Rb₂K₂Au₄SeS₃ in Imm2 by TASK => mean electron mass 0.49 electron masses
Mg₄CdZnO₆ in P3̄m1 by AM05 => mean electron mass 0.34 electron masses
ZnSc₂HfO₆ in R3̄ by r2SCAN meta-GGA (remark: doubtful) => mean electron mass 2.44 electron masses
PtSeBr₂ in P2₁/m by rVV10 => mean electron mass 0.44 electron masses
CsRbBi₂F₈ in C2 by r2SCAN meta-GGA (remark: doubtful) => mean electron mass 1.27 electron masses
MgHfIrGa in F4̄3m by r2SCAN meta-GGA => mean electron mass 1.42 electron masses
Ca₂Ga₂Al₂Se₇S in Pm by r2SCAN+rVV10 => mean electron mass 0.45 electron masses
BaSnZr₂O₆ in Imm2 by r2SCAN meta-GGA => mean electron mass 0.66 electron masses
TiSi₃C₄ in P3m1 by TASK => mean electron mass 0.90 electron masses
Na4AuBr3 in Cmmm by GAM => mean electron mass 0.38 electron masses
PbMg₂CdZn₂Se₆ in Cm by HSE06 hybrid DFT => mean electron mass 0.28 electron masses
BaCdB₂O₅ in C2 by r2SCAN meta-GGA => mean electron mass 0.55 electron masses